Simulation summary

Task: estimate the r2SCAN result for In3BP3Sb (No. 38).
Answer: mean electron effective mass 0.08 electron masses